Simulation summary

At the HISS level, the tetragonal Cu4MnSc5(110) surface [No. 123] (9.0 Å film) shows a work function of 3.52 eV.
At the LDA+SOC level, a sheet of rhombohedral ordered GeSe0.5Te0.5 [No. 160] (2 layers) (remark: doubtful) shows a work function of 3.78 eV.
At the vdW-DF3-opt2 level, a sheet of Si2Te shows a work function of 4.18 eV.
According to r2SCAN meta-GGA, the tetragonal ordered Hf0.5Ti0.5N(001) surface [No. 141] (4.4 Å film) has a work function of 2.61 eV.
According to DFT (PBEsol), the trigonal Fe5Sn(10-10) surface [No. 164] (3.5 Å film) has a work function of 3.99 eV.
At the HISS level, a (100) film of GaMg2PtSr (about 9 Å thick) shows a work function of 3.38 eV.
According to DFT (PBEsol), the tetragonal CuNiZr4(100) surface [No. 97] (6.5 Å film) has a work function of 3.30 eV.
According to DFT (PBEsol), the (11-20) surface of PtNiAgAl3 [P3m1] (7.2 Å film) has a work function of 4.46 eV.